Simulation summary

K4UO2(CO3)3 (C2/c) was studied in r2SCAN, where its elastic stiffness C44 equals 17.3 GPa, its elastic stiffness C55 equals 18.8 GPa, its elastic stiffness C66 equals 16.1 GPa, its elastic stiffness C15 equals -5.4 GPa, its elastic stiffness C25 equals -2.3 GPa and its elastic stiffness C35 equals -5.6 GPa.
Ba2SrCr2O6 (I4/mmm, tetragonal) was studied in r2SCAN+U, where its elastic stiffness C11 equals 225 GPa, its elastic stiffness C12 equals 99.1 GPa, its elastic stiffness C13 equals 56.7 GPa, its elastic stiffness C33 equals 174 GPa, its elastic stiffness C44 equals 42.6 GPa and its elastic stiffness C66 equals 104 GPa.
CaZnOSe (Cmc21, orthorhombic) was studied in r2SCAN, where its elastic stiffness C11 equals 128 GPa, its elastic stiffness C12 equals 55.5 GPa, its elastic stiffness C13 equals 30.7 GPa, its elastic stiffness C22 equals 99.1 GPa, its elastic stiffness C23 equals 40.9 GPa and its elastic stiffness C33 equals 145 GPa.
GaSeS (P1, triclinic) was studied in r2SCAN+rVV10, where its elastic stiffness C24 equals -5.0 GPa, its elastic stiffness C25 equals -1.3 GPa, its elastic stiffness C26 equals -6.1 GPa, its elastic stiffness C34 equals 2.9 GPa, its elastic stiffness C35 equals -16.9 GPa and its elastic stiffness C36 equals -0.2 GPa.
Within r2SCAN, La2Ru2GaSn (Cm, monoclinic) is found to have an elastic stiffness C44 of 41.0 GPa, an elastic stiffness C55 of 32.5 GPa, an elastic stiffness C66 of 51.7 GPa, an elastic stiffness C15 of 3.6 GPa, an elastic stiffness C25 of 3.4 GPa and an elastic stiffness C35 of -27.7 GPa.
Within r2SCAN, LaMgAuGa2 (Imm2, orthorhombic) is found to have an elastic stiffness C11 of 124 GPa, an elastic stiffness C12 of 40.4 GPa, an elastic stiffness C13 of 61.9 GPa, an elastic stiffness C22 of 138 GPa, an elastic stiffness C23 of 59.7 GPa and an elastic stiffness C33 of 116 GPa.
Within r2SCAN+rVV10, AgTe2 (Pnnm, orthorhombic) is found to have an elastic stiffness C11 of 76.8 GPa, an elastic stiffness C12 of 46.8 GPa, an elastic stiffness C13 of 41.4 GPa, an elastic stiffness C22 of 73.3 GPa, an elastic stiffness C23 of 37.0 GPa and an elastic stiffness C33 of 59.6 GPa.
Within r2SCAN+rVV10, C12H18Au2CuN6 (P21) is found to have an elastic stiffness C44 of 5.0 GPa, an elastic stiffness C55 of 12.2 GPa, an elastic stiffness C66 of 8.0 GPa, an elastic stiffness C15 of -1.3 GPa, an elastic stiffness C25 of 1.0 GPa and an elastic stiffness C35 of 1.3 GPa.
Within r2SCAN, GaP (P42/mnm) is found to have an elastic stiffness C11 of 117 GPa, an elastic stiffness C12 of 63.8 GPa, an elastic stiffness C13 of 46.3 GPa, an elastic stiffness C33 of 175 GPa, an elastic stiffness C44 of 44.7 GPa and an elastic stiffness C66 of 36.2 GPa.
NiRhAl2 (Pmma) was studied in r2SCAN, where its elastic stiffness C44 equals 124 GPa, its elastic stiffness C55 equals 11.7 GPa and its elastic stiffness C66 equals 128 GPa.
Bi2ZnB2O7 (Pba2, orthorhombic) was studied in r2SCAN, where its elastic stiffness C44 equals 58.8 GPa, its elastic stiffness C55 equals 57.7 GPa and its elastic stiffness C66 equals 48.7 GPa.
Sr2B2O5 (P-1) was studied in r2SCAN, where its elastic stiffness C11 equals 107 GPa, its elastic stiffness C12 equals 53.9 GPa, its elastic stiffness C13 equals 68.8 GPa, its elastic stiffness C22 equals 125 GPa, its elastic stiffness C23 equals 50.8 GPa and its elastic stiffness C33 equals 140 GPa.